Simulation summary

r2SCAN+rVV10 run on C36H30As2N2O4Pd (P-1) finished: energy above hull = 294 meV/atom, cohesive energy = 5.06 eV/atom, density = 1.74 g/cm³
r2SCAN shifted to the HSE06 gap+SOC run on Li2TlSbCl6 (R-3) finished: refractive index at 589 nm (across c) = 2.03, refractive index at 589 nm (along c) = 2.06